We ran r2SCAN on K3Rh5Te10 (#8) and found that its formation energy is -0.65 eV per atom. When MgMn2Te3 (#129) is calculated with r2SCAN+rVV10, the density is 4.76 g/cm³, the energy above competing phases is 47 meV/atom and the cohesive energy is 3.38 eV/atom. We ran r2SCAN on Li4NiFe3O8 (C2) and found that its density is 4.54 g/cm³ and its cohesive energy is 4.78 eV/atom. We ran r2SCAN+U on CdCrF4 (I4/mcm) and found that its density is 5.24 g/cm³ and its energy above competing phases is 43 meV/atom. We ran r2SCAN+U+rVV10 on RbCoO2 (#122) and found that its volume is 15.7 Å³ per atom. We ran r2SCAN+rVV10 on Cs3Mo2Cl9 (R3m) and found that its density is 3.80 g/cm³, its energy above competing phases is -54 meV/atom and its cohesive energy is 3.70 eV/atom. Experiment gives AgSbS2 (phase not stated) a formation enthalpy of -103 kJ/mol (298 K, EMF). When alpha-AgSbS2 (#15) is calculated with r2SCAN+rVV10, the formation energy is -0.26 eV per atom. We ran TASK on KGaF4 (#121) and found that its theoretical excess of the least direct gap over the band gap in TASK is 0.08 eV.